Co6Cu (No. 166) by LDA → net magnetization 1.31 μB/atom